Calculated properties

When In solute at the (10$\bar{1}$1)[1$\bar{2}$10] symmetrical tilt grain boundary in hcp Ru (one solute atom per 0.66 nm²) is calculated with r2SCAN (remark: not checked against measurements), the free-surface segregation energy from a substitutional site in bulk Ru (negative if bound) (solute left where the cleavage finds it) is -2.27 eV.
When Mn at the Ru(0001)/Ta-terminated WC-type TaN(0001) coincidence interface (one solute atom per 1.01 nm², matched at 16:13 surface cells, rotated by 13.9°, TaN strained by 2.2% and 2.2%) is calculated with r2SCAN (remark: not checked against measurements; an idealized interface, with no sites tried inside the TaN; the host has moments that may be an artifact; the conductor would break within itself first), the free-surface segregation energy from a substitutional site in bulk Ru (negative if bound) (solute on the Ru fracture surface) is -0.71 eV.
When zinc segregated at the Ru(0001)∥Si-terminated 3C-SiC(111) coincidence interface (one solute atom per 0.76 nm², matched at 4:3 surface cells, rotated by 30°, SiC strained by 1.4% and 1.4%) is calculated with r2SCAN (remark: not checked against measurements; an idealized interface, with no sites tried inside the SiC; includes a transfer of charge that parted faces wouldn't have), the free-surface segregation energy from a substitutional site in bulk Ru (negative if bound) (solute on the SiC fracture surface) is -1.16 eV.
We ran r2SCAN on interfacial S in the Ru(0001)/Ti-TiN(111) coincidence interface (Ti-terminated TiN) (one solute atom per 1.01 nm², matched at 16:13 surface cells, rotated by 13.9°, TiN strained by 0.3% and 0.3%) (remark: not checked against measurements; an idealized interface, with no sites tried inside the TiN; the conductor would break within itself first) and found that its free-surface segregation energy from a substitutional site in bulk Ru (negative if bound) (solute on the Ru fracture surface) is -4.79 eV.